Computed values

Formula; Space group; Case; Theory; Remark; Result
LiSrGe2; No. 62; r2SCAN-optimized geometry with lattice parameters b < a < c; hybrid DFT (HSE06); -; "ρλ along the a axis at constant λ 25.8 ×10⁻¹⁶ Ω m²; ρ₀λ product along b (constant mean free path approximation) 21.5 ×10⁻¹⁶ Ω m²; ρ₀λ product along c (constant mean free path approximation) 114 ×10⁻¹⁶ Ω m²; resistivity-mean free path product ρλ in the constant-λ approximation (from the orientationally averaged conductivity) 31.9 ×10⁻¹⁶ Ω m²"
Heusler ScPd2Ga; -; r²SCAN geometry; DFT (PBEsol); the lattice has imaginary phonons at 295 K in one or more functionals; ρ₀ × λ, isotropic constant electron mean free path 9.56 ×10⁻¹⁶ Ω m²
B33 HfNi; Cmcm; r2SCAN structure, axes a < c < b; DFT (PBEsol); -; "ρλ along the a axis at constant λ 12.1 ×10⁻¹⁶ Ω m²; ρ₀λ product along b (constant mean free path approximation) 13.8 ×10⁻¹⁶ Ω m²; ρ₀λ product along c (constant mean free path approximation) 17.1 ×10⁻¹⁶ Ω m²; resistivity-mean free path product ρλ in the constant-λ approximation (from the orientationally averaged conductivity) 14.0 ×10⁻¹⁶ Ω m²"
SrPd2Ge2; No. 139; r²SCAN geometry; DFT (PBEsol); -; "ρλ along the a axis at constant λ 10.8 ×10⁻¹⁶ Ω m²; ρ₀λ product along c (constant mean free path approximation) 12.0 ×10⁻¹⁶ Ω m²; resistivity-mean free path product ρλ in the constant-λ approximation (from the orientationally averaged conductivity) 11.1 ×10⁻¹⁶ Ω m²"
La2Pd2In; P4/mbm; r2SCAN structure; r2SCAN + spin-orbit coupling; -; "ρλ along the a axis at constant λ 19.2 ×10⁻¹⁶ Ω m²; ρ₀λ product along c (constant mean free path approximation) 17.6 ×10⁻¹⁶ Ω m²; resistivity-mean free path product ρλ in the constant-λ approximation (from the orientationally averaged conductivity) 18.6 ×10⁻¹⁶ Ω m²"
Nb5Ga4; No. 193; r²SCAN geometry; DFT (r2SCAN); -; "ρλ along the a axis at constant λ 28.2 ×10⁻¹⁶ Ω m²; ρ₀λ product along c (constant mean free path approximation) 22.5 ×10⁻¹⁶ Ω m²; resistivity-mean free path product ρλ in the constant-λ approximation (from the orientationally averaged conductivity) 26.0 ×10⁻¹⁶ Ω m²"
Lu3Ni7B2; P63/mmc; r2SCAN structure; LAK; -; "ρλ along the a axis at constant λ 24.7 ×10⁻¹⁶ Ω m²; ρ₀λ product along c (constant mean free path approximation) 11.7 ×10⁻¹⁶ Ω m²; resistivity-mean free path product ρλ in the constant-λ approximation (from the orientationally averaged conductivity) 18.0 ×10⁻¹⁶ Ω m²"
Zr2Zn; No. 139; r²SCAN geometry; DFT (r2SCAN); the lattice has imaginary phonons at 295 K in one or more functionals; "ρλ along the a axis at constant λ 10.4 ×10⁻¹⁶ Ω m²; ρ₀λ product along c (constant mean free path approximation) 16.3 ×10⁻¹⁶ Ω m²; resistivity-mean free path product ρλ in the constant-λ approximation (from the orientationally averaged conductivity) 11.8 ×10⁻¹⁶ Ω m²"